First-principles data

compound & case & method & remark & result \\
\hline
amorphous mixed oxide of indium, gallium and zinc in the atomic proportions 1:3:6 & Zn atom (bonded to 4 O at 1.92 to 2.02 Å), quenched sample no. 5, free of defects & r²SCAN with semicore states & such values missed their lab check; a learned potential made the glass & C_Q(⁶⁷Zn) 24.7 MHz \\
amorphous GaZnO_x (Ga/Zn = 1/5) & Zn atom (bonded to 4 O at 1.93 to 1.99 Å), quenched sample no. 3, free of defects & r²SCAN with semicore states & such values missed their lab check; a learned potential made the glass; the sign means little, as η is near 1 & C_Q(⁶⁷Zn) 14.7 MHz \\
amorphous mixed oxide of indium, gallium and zinc in the atomic proportions 1:1:2 & Zn atom (bonded to 4 O; to 5 O without the defect; 2.57 Å from the defect) at an O vacancy (charge 0; the missing O was bonded to 2 In and 2 Zn; nearest metals Zn at 1.6 Å, In at 1.9 Å, In at 2.4 Å, Zn at 2.6 Å and Ga at 3.3 Å) & LAK on r²SCAN geometries & such values missed their lab check; a learned potential made the glass & C_Q(⁶⁷Zn) 18.1 MHz \\
amorphous mixed oxide of indium, gallium and zinc in the atomic proportions 5:1:6 & Zn atom (bonded to 3 O; to 4 O without the defect; 3.60 Å from the defect) at interstitial H (charge -1; as a hydroxyl; nearest metals Zn at 2.3 Å, In at 2.5 Å, Ga at 2.8 Å, In at 3.0 Å and Zn at 3.2 Å) & LAK on r²SCAN geometries & such values missed their lab check; a learned potential made the glass; it may ionize in a larger cell; metals trap two of the electrons, and in HSE06 such forms are almost never as stable as charge +1; includes a lasting rearrangement of the glass & C_Q(⁶⁷Zn) 56.0 MHz \\
amorphous GaZnO_x (Ga/Zn = 1/1) & Zn atom (bonded to 3 O; to 4 O without the defect; 2.33 Å from the defect) at an O vacancy holding one H (charge -1; as H on metal; the missing O was bonded to 1 Ga and 2 Zn; nearest metals Ga at 1.7 Å, Zn at 2.0 Å, Zn at 2.3 Å, Zn at 2.8 Å and Ga at 3.6 Å) & r²SCAN & such values missed their lab check; a learned potential made the glass; it may ionize in a larger cell; metals trap two of the electrons & C_Q(⁶⁷Zn) 45.0 MHz; EFG asymmetry parameter η 0.85 \\
amorphous InZnO_x (In/Zn = 1/5) & Zn atom (bonded to 4 O; 3.78 Å from the defect) at an O vacancy holding one H (charge -1; as H on metal; the missing O was bonded to 1 In and 3 Zn; nearest metals Zn at 1.7 Å, Zn at 1.9 Å, In at 2.1 Å, Zn at 2.6 Å and Zn at 2.9 Å) & LAK on r²SCAN geometries & such values missed their lab check; a learned potential made the glass; it may ionize in a larger cell; metals trap two of the electrons, and in HSE06 such forms are almost never as stable as charge +1 & C_Q(⁶⁷Zn) 12.0 MHz \\
amorphous InZnO_x (In/Zn = 1/3) & Zn atom (neighbours O at 1.90, 1.93 and 2.11 Å; H at 1.55 Å; nearest metal Zn at 2.55 Å; 1.55 Å from the defect) at an O vacancy with one H 3.5 Å away (charge -1; as H on metal; the missing O was bonded to 1 In and 3 Zn; the metals nearest to the vacant site are Zn at 1.5 Å, Zn at 2.0 Å, Zn at 2.1 Å, In at 2.1 Å and In at 3.5 Å) & r²SCAN & such values missed their lab check; a learned potential made the glass; it may ionize in a larger cell; metals trap two of the electrons, and in HSE06 such forms are almost never as stable as charge +1; the sign means little, as η is near 1 & C_Q(⁶⁷Zn) -27.9 MHz; EFG asymmetry parameter η 0.89 \\
amorphous In-Ga-Zn oxide (In:Ga:Zn = 3:1:1) & Zn atom (bonded to 4 O; 2.93 Å from the defect) at an O vacancy (charge +2; the missing O was bonded to 2 In and 2 Zn; nearest metals In at 2.0 Å, In at 2.2 Å, Zn at 2.6 Å, Zn at 2.9 Å and Zn at 3.1 Å) & r²SCAN & such values missed their lab check; a learned potential made the glass; includes a lasting rearrangement of the glass & C_Q(⁶⁷Zn) -29.4 MHz; EFG asymmetry parameter η 0.48 \\
amorphous In-Ga-Zn oxide (In:Ga:Zn = 2:1:3) & Zn atom (bonded to 4 O at 1.90 to 2.02 Å) (the higher in coupling of 2 such), defect-free, quenched sample 3 & r²SCAN with semicore states & such values missed their lab check; a learned potential made the glass & C_Q(⁶⁷Zn) 14.0 MHz \\
amorphous InGaZnO4 (cooled at 3 K/ps) & Zn atom (neighbours O at 1.97, 1.99 and 2.02 Å; H at 1.66 Å; nearest metal Zn at 3.02 Å; 1.66 Å from the defect) at an O vacancy holding one H (charge -1; as H on metal; the missing O was bonded to 2 In and 2 Zn; nearest metals In at 1.7 Å, Zn at 1.9 Å, In at 2.1 Å, Zn at 2.4 Å and Ga at 3.4 Å) & HSE06 on r²SCAN geometries & such values missed their lab check; a learned potential made the glass; it may ionize in a larger cell; metals trap two of the electrons, and in HSE06 such forms are almost never as stable as charge +1 & C_Q(⁶⁷Zn) 14.6 MHz; EFG asymmetry parameter η 0.25 \\
amorphous In-Ga-Zn oxide (In:Ga:Zn = 3:2:1) & Zn atom (bonded to 5 O; 3.89 Å from the defect) at an O vacancy (charge 0; the missing O was bonded to 1 In, 1 Ga and 1 Zn; nearest metals Zn at 2.1 Å, In at 2.3 Å, Ga at 2.5 Å, Ga at 2.6 Å and Zn at 3.2 Å) & LAK on r²SCAN geometries & such values missed their lab check; a learned potential made the glass & C_Q(⁶⁷Zn) -18.9 MHz \\
amorphous InZnO_x (In/Zn = 1/1) & Zn atom (neighbours O at 1.93, 1.96 and 2.11 Å; H at 1.70 Å; nearest metal Zn at 2.62 Å; 1.7 Å from the defect) at interstitial H (charge -1; as H on metal; nearest metals Zn at 1.7 Å, Zn at 1.7 Å, Zn at 2.1 Å, In at 3.4 Å and Zn at 3.5 Å) & LAK on r²SCAN geometries & such values missed their lab check; a learned potential made the glass; usually not the lowest form at this charge; includes a lasting rearrangement of the glass; the sign means little, as η is near 1 & C_Q(⁶⁷Zn) 14.2 MHz; EFG asymmetry parameter η 0.94 \\